DFT results

* nitrided GeO$_{2}$ on (001) germanium, N atom (bonded to 3 Ge at 1.82 to 1.88 Å; 3.7 Å from the defect's centre; 0.9 Å into the amorphous GeO2 from the interface) at a Ge dangling bond (backed by three Ge) (charge 0; spin moment 1 μB; 0.9 Å into the Ge from the interface) in a stack: HSE06 ΔSCF (remark: atoms' shifts narrowly missed their lab check; one small model of the interface; the mean of any spin-split line) ΔE$_{B}$(N 1s) relative to the same atom in the defect-free system -0.04 eV